Within r²SCAN, AsKReTe$_7$W$_5$ (space group P1) is found to have a shear modulus of 19 GPa and a Young's modulus of 50 GPa.
Within r²SCAN, NaGaO2 (space group Pna21) is found to have a hole self-trapping energy of 0.68 eV, a depth of the self-trapped hole's level of 1.86 eV and a depth of the level of a hole self-trapped on O of 1.86 eV.
Within r2SCAN+rVV10, MgSb$_2$ (space group Immm) is found to have a net magnetic moment of 0.0 μB per atom.
Within r²SCAN, AsCsF$_6$ (space group R$\bar{3}$) is found to have a volume of 17 Å³ per atom.
Within r²SCAN, BeTe$_4$Zn$_3$ (space group R3m) is found to have an electronic permittivity by r2SCAN of 7.57.
Ca$_2$O$_5$Sc$_2$ (space group Cmcm) was studied in r²SCAN, where its net magnetic moment equals 0.0 μB per atom.
CoCsP$_2$S$_2$Zr$_3$ (space group P2$_1$/m) was studied in r²SCAN, where its computed band gap equals 0.0 eV.
Rb3LiMgCl6 (space group R-3c) was studied in r2SCAN+rVV10, where its bulk modulus equals 23 GPa.